We ran r²SCAN ΔSCF on an In atom (neighbours O at 2.11, 2.13, 2.20, 2.30 and 2.38 Å; H at 1.81 Å; nearest metal In at 3.22 Å; 1.81 Å from the defect) at an O vacancy holding two H (charge 0; as two H on metals; the missing O was bonded to 4 In; nearest metals In at 2.2 Å, In at 2.2 Å, In at 2.2 Å, In at 2.4 Å and In at 3.7 Å) in amorphous indium-gallium oxide (3:1 In:Ga) (remark: not checked against measurements; a learned potential made the glass) and found that its EB(In 3d) − ⟨EB(In 3d, defect-free film)⟩ is 0.08 eV.

We ran HSE06 ΔSCF on r²SCAN geometries on an In atom (neighbours O at 2.11, 2.15, 2.19, 2.19 and 2.26 Å; H at 1.88 Å; nearest metal Ga at 3.05 Å; 1.88 Å from the defect) at an O vacancy holding one H (charge -1; as H on metal; the missing O was bonded to 4 In; nearest metals In at 2.1 Å, In at 2.2 Å, In at 2.3 Å, In at 2.4 Å and Ga at 2.7 Å) in amorphous In-Ga oxide (In:Ga = 2:1) (remark: not checked against measurements; a learned potential made the glass; it may ionize in a larger cell; metals trap two of the electrons, and in HSE06 such forms are almost never as stable as charge +1; without the cell's charged background, about 0.2 eV higher per unit of positive charge) and found that its EB(In 3d) − ⟨EB(In 3d, defect-free film)⟩ is -0.36 eV.

We ran r²SCAN ΔSCF on an indium-for-cadmium substitution adjacent to hydrogen at an interstitial site in zinc-blende CdTe (charge 0, atom: In with 1 H at 1.78 Å and 4 Te at 2.83 to 3.57 Å, part of the defect) (remark: such values missed their lab check, which had only other elements) and found that its In 3d binding energy minus that of indium substituting for cadmium in charge state +1 is -0.81 eV, its In 3d BE shift due to initial-state effects, relative to the In-on-Cd defect at q = +1 is -0.83 eV and its final-state relaxation contribution to the In 3d BE shift (reference: In on the Cd sublattice at charge +1) is 0.02 eV.

We ran HSE06 ΔSCF on r²SCAN geometries on an In atom (with a share of the trapped electrons; neighbours O at 2.15, 2.17 and 2.41 Å; nearest metal Zn at 2.99 Å; 1.99 Å from the defect) at an O vacancy holding one H (charge -1; as H on metal; the missing O was bonded to 1 In and 3 Zn; nearest metals Zn at 1.7 Å, Zn at 1.9 Å, In at 2.0 Å, Zn at 2.1 Å and Zn at 3.3 Å) in amorphous phase of In-Ga-Zn-O with 3:1:2 cation stoichiometry (remark: not checked against measurements; a learned potential made the glass; it may ionize in a larger cell; metals trap two of the electrons, and in HSE06 such forms are almost never as stable as charge +1; without the cell's charged background, about 0.2 eV higher per unit of positive charge) and found that its EB(In 3d) − ⟨EB(In 3d, defect-free film)⟩ is -0.80 eV.

When the nearest metal to an H on metal at an O vacancy holding two H (charge +2) in amorphous phase of In-Ga-Zn-O with 5:1:3 cation stoichiometry is calculated with HSE06 ΔSCF on r²SCAN geometries (remark: not checked against measurements; a learned potential made the glass; without the cell's charged background, about 0.2 eV higher per unit of positive charge; some sites include a lasting rearrangement of the glass), the average In 3d binding energy shift for 5 sites occupied by In, with respect to the In average in the defect-free film is 0.30 eV, the minimum In 3d core-level binding-energy shift over 5 In sites (relative to the In mean in the defect-free film) is -0.02 eV and the In 3d core-level shift (CLS) from the mean In 3d BE of the defect-free film, maximum across the 5 sites that are In is 0.77 eV.

We ran r²SCAN ΔSCF on a metal with a share of the trapped electrons at interstitial H (charge -1; with two electrons trapped on metals) in amorphous phase of In-Ga-Zn-O with 1:1:2 cation stoichiometry (remark: not checked against measurements; a learned potential made the glass; without the cell's charged background, about 0.2 eV higher per unit of positive charge; most sites may ionize in a larger cell; some sites aren't minima in HSE06; most sites include a lasting rearrangement of the glass; most sites are probably less stable than at charge +1) and found that its average In 3d binding energy shift for 29 sites occupied by In, with respect to the In average in the defect-free film is -0.51 eV, its minimum In 3d core-level binding-energy shift over 29 In sites (relative to the In mean in the defect-free film) is -1.18 eV, its In 3d core-level shift (CLS) from the mean In 3d BE of the defect-free film, maximum across the 29 sites that are In is 0.01 eV, its In 3d ⟨ΔEb⟩ over the 9 sites with bonds to 3 O (zero at the mean In binding energy of the film without defects) is -0.41 eV, its In 3d ⟨ΔEb⟩ over the 14 sites with bonds to 4 O (zero at the mean In binding energy of the film without defects) is -0.51 eV and its In 3d ⟨ΔEb⟩ over the 5 sites with bonds to 5 O (zero at the mean In binding energy of the film without defects) is -0.63 eV.

When an In atom (with a share of the trapped electrons; neighbours O at 2.06, 2.14 and 2.15 Å; nearest metal In at 2.80 Å; 5.17 Å from the defect) at interstitial H (charge -1; as a hydroxyl; nearest metals Zn at 2.3 Å, In at 2.4 Å, In at 2.5 Å, In at 3.0 Å and In at 3.2 Å) in amorphous phase of In-Ga-Zn-O with 3:1:1 cation stoichiometry is calculated with r²SCAN ΔSCF (remark: not checked against measurements; a learned potential made the glass; it may ionize in a larger cell; metals trap two of the electrons, and in HSE06 such forms are almost never as stable as charge +1; without the cell's charged background, about 0.2 eV higher per unit of positive charge), the EB(In 3d) − ⟨EB(In 3d, defect-free film)⟩ is -0.52 eV.

We ran LAK ΔSCF on r²SCAN geometries on an In atom (with a share of the trapped electrons; neighbours O at 2.05, 2.15, 2.39 and 2.60 Å; nearest metal Zn at 2.55 Å; 3.89 Å from the defect) at an O vacancy holding one H (charge -1; as H on metal; the missing O was bonded to 3 In and 1 Zn; nearest metals In at 2.0 Å, Zn at 2.4 Å, In at 2.4 Å, In at 2.5 Å and Zn at 2.9 Å) in amorphous phase of In-Ga-Zn-O with 2:1:3 cation stoichiometry (remark: not checked against measurements; a learned potential made the glass; metals trap two of the electrons, and in HSE06 such forms are almost never as stable as charge +1; includes a lasting rearrangement of the glass; without the cell's charged background, about 0.2 eV higher per unit of positive charge) and found that its EB(In 3d) − ⟨EB(In 3d, defect-free film)⟩ is -0.08 eV.

When an In atom (with a share of the trapped electrons; neighbours O at 2.20, 2.23, 2.25 and 2.28 Å; nearest metal Zn at 2.56 Å; 2.7 Å from the defect) at interstitial H (charge -1; as a hydroxyl; nearest metals Zn at 2.5 Å, Zn at 2.7 Å, In at 2.7 Å, In at 3.0 Å and In at 3.0 Å) in amorphous indium-zinc oxide (2:1 In:Zn) is calculated with HSE06 ΔSCF on r²SCAN geometries (remark: not checked against measurements; a learned potential made the glass; the structure isn't a minimum in HSE06; it may ionize in a larger cell; metals trap two of the electrons, and in HSE06 such forms are almost never as stable as charge +1; includes a lasting rearrangement of the glass; without the cell's charged background, about 0.2 eV higher per unit of positive charge), the EB(In 3d) − ⟨EB(In 3d, defect-free film)⟩ is -0.43 eV.

When an In atom (neighbours O at 2.13, 2.13, 2.18, 2.26, 2.32 and 2.32 Å; nearest metal In at 3.17 Å; 3.32 Å from the defect) at an O vacancy (charge +2; the missing O was bonded to 4 In; nearest metals In at 2.1 Å, In at 2.3 Å, In at 2.6 Å, In at 2.7 Å and In at 3.3 Å) in amorphous-phase In2O3 is calculated with HSE06 ΔSCF on r²SCAN geometries (remark: not checked against measurements; a learned potential made the glass; without the cell's charged background, about 0.2 eV higher per unit of positive charge), the EB(In 3d) − ⟨EB(In 3d, defect-free film)⟩ is 0.39 eV.

We ran LAK ΔSCF on r²SCAN geometries on an In atom (neighbours O at 2.12, 2.13, 2.15, 2.16 and 2.19 Å; H at 1.94 Å; nearest metal In at 2.98 Å; 1.94 Å from the defect) at an O vacancy holding one H (charge +1; as H on metal; the missing O was bonded to 4 In; nearest metals In at 2.1 Å, In at 2.3 Å, In at 2.5 Å, In at 2.6 Å and Ga at 3.3 Å) in amorphous phase of In-Ga-Zn-O with 4:1:1 cation stoichiometry (remark: not checked against measurements; a learned potential made the glass; without the cell's charged background, about 0.2 eV higher per unit of positive charge) and found that its EB(In 3d) − ⟨EB(In 3d, defect-free film)⟩ is 0.15 eV.

When an In atom (with a share of the trapped electrons; neighbours O at 2.08, 2.22, 2.25 and 2.56 Å; nearest metal Ga at 2.68 Å; 5.34 Å from the defect) at interstitial H (charge -1; as a hydroxyl; nearest metals Ga at 2.6 Å, Ga at 2.6 Å, Ga at 2.8 Å, Ga at 3.4 Å and Zn at 3.4 Å) in amorphous phase of In-Ga-Zn-O with 2:3:1 cation stoichiometry is calculated with HSE06 ΔSCF on r²SCAN geometries (remark: not checked against measurements; a learned potential made the glass; it may ionize in a larger cell; metals trap two of the electrons, and in HSE06 such forms are almost never as stable as charge +1; without the cell's charged background, about 0.2 eV higher per unit of positive charge), the EB(In 3d) − ⟨EB(In 3d, defect-free film)⟩ is -0.84 eV.